Simulation summary

According to the Wannier-Mott model (on r2SCAN's masses and permittivity), tetragonal ordered Cd₀.₅Zn₀.₅Te [I4̄2d] has a binding energy of the exciton by the Wannier-Mott model of 0.017 eV and a radius of the exciton by the Wannier-Mott model of 56.5 Å.

According to the Wannier-Mott model (on r2SCAN's masses and permittivity), rhombohedral Sc₄Ba₃O₉ [R3̄m] has a binding energy of the exciton by the Wannier-Mott model of 0.370 eV and a radius of the exciton by the Wannier-Mott model of 4.5 Å.

According to the Wannier-Mott model (on r2SCAN's masses and permittivity), perovskite HfSrS₃ [Pnma] has a binding energy of the exciton by the Wannier-Mott model of 0.052 eV and a radius of the exciton by the Wannier-Mott model of 18.7 Å.